{"compound": "Ni6AgAu", "space_group": "P4/mmm", "system": "spins ferromagnetic", "method": "HSE06", "remark": "doubtful: the cell isn't fully relaxed", "computed E_gap [eV]": 0.0}